First-principles data

| compound | symmetry | case | theory | result |
|---|---|---|---|---|
| TiBiAl<sub>2</sub>O<sub>6</sub> | R32, #155 | - | PBEsol | DOS within ~0.2 eV of E<sub>F</sub> 0.342 states/eV per atom; spin polarization ratio near the Fermi energy 99.17 %; maximum spin magnetic moment on a single atom 0.934 μB |
| NiCu<sub>2</sub>Al<sub>2</sub> | R3m, #160 | - | PBEsol | DOS within ~0.2 eV of E<sub>F</sub> 0.476 states/eV per atom; directionally averaged bare plasma frequency 5.606 eV; ab-plane unscreened plasma frequency 5.715 eV; intraband plasma frequency ω<sub>p</sub> (E ∥ c) 5.381 eV; direction-averaged ρλ 9.449 10⁻¹⁶ Ω m²; basal-plane ρλ 8.302 10⁻¹⁶ Ω m² |
| Nb<sub>3</sub>Mo<sub>3</sub>Al<sub>2</sub> | R32, #155 | biaxial ε<sub>∥</sub> = -2%, (0001) plane | PBE | DOS within ~0.2 eV of E<sub>F</sub> 0.954 states/eV per atom; ΔE vs. the undeformed cell 12.39 meV/atom; mean in-plane stress (negative in compression) -6.121 GPa |
| famatinite (Cu<sub>3</sub>SbS<sub>4</sub>) | - | +2% (001) biaxial strain, out-of-plane dimension fixed | LDA | DOS within ~0.2 eV of E<sub>F</sub> 0.251 states/eV per atom |
| YRu<sub>2</sub>P<sub>2</sub> | I4/mmm, #139 | - | PBEsol | DOS within ~0.2 eV of E<sub>F</sub> 0.374 states/eV per atom |
| NbWS<sub>2</sub>Se<sub>2</sub> | P-6m2, #187 | uniaxially strained by -1.5% along [11-20] | optB88-vdW | DOS within ~0.2 eV of E<sub>F</sub> 0.483 states/eV per atom |
| LaRu<sub>2</sub>Ge<sub>2</sub> | I4/mmm, #139 | - | rSCAN | DOS within ~0.2 eV of E<sub>F</sub> 0.418 states/eV per atom |
| CuSn<sub>2</sub>ZnO<sub>4</sub> | P4mm, #99 | P = 1.5 GPa | PBE+D3(BJ) | DOS within ~0.2 eV of E<sub>F</sub> 0.227 states/eV per atom |
| HfPtTe<sub>4</sub> | P2/m, #10 | P = 1 GPa | rVV10 | DOS within ~0.2 eV of E<sub>F</sub> 0.411 states/eV per atom |
| ZrTi<sub>2</sub>Zn<sub>2</sub>Sn<sub>2</sub> | Fmmm, #69 | - | LDA | DOS within ~0.2 eV of E<sub>F</sub> 0.695 states/eV per atom |
| Al4AsSb3 | Cmmm | at 6 GPa | PBEsol | DOS within ~0.2 eV of E<sub>F</sub> 0.434 states/eV per atom |
| HfMoSe5 | I4mm | - | AM05 | DOS within ~0.2 eV of E<sub>F</sub> 0.620 states/eV per atom |
| rock-salt HfN | - | - | LDA | DOS within ~0.2 eV of E<sub>F</sub> 0.296 states/eV per atom; average Fermi velocity 11.12 10⁵ m/s |
| A15 Mo<sub>3</sub>Ga | - | - | LDA | DOS within ~0.2 eV of E<sub>F</sub> 0.447 states/eV per atom |
| BaMn<sub>2</sub>SbBi | P3m1, #156 | lattice parameters set to CaMn<sub>2</sub>SbBi values | RPBE | DOS within ~0.2 eV of E<sub>F</sub> 0.460 states/eV per atom; maximum spin magnetic moment on a single atom 3.267 μB |
| W2Re | Fmmm | - | rev-vdW-DF2 | DOS within ~0.2 eV of E<sub>F</sub> 0.733 states/eV per atom; average Fermi velocity 6.851 10⁵ m/s |